PBEsol on HSE06 geometries predicts that the Mn-B pair (Mn_Ga–B_Ga) in wurtzite GaN (charge +1, spin 3/2, about C1 symmetry, nucleus: Ga with 4 N at 1.94 to 1.98 Å, 3.12 Å from the atom with the most spin) (remark: the isotropic part lacks core polarization) has an A_iso(⁶⁹Ga) of 30.5 MHz and an axial hyperfine coupling constant b of ⁶⁹Ga (with A∥ = a + 2b) of 1.94 MHz. hybrid DFT (HSE06) predicts that Zn on Ga's site next to a vacancy of As in zinc-blende GaAs (F-43m) (charge +1, spin 1/2, about Cs symmetry, nucleus: Ga with 3 As at 2.45 to 2.46 Å, with the most spin) (remark: this charge is never the stable one; the isotropic part lacks core polarization) has an A_iso(⁶⁹Ga) of 831 MHz and an axial hyperfine coupling constant b of ⁶⁹Ga (with A∥ = a + 2b) of 70.8 MHz.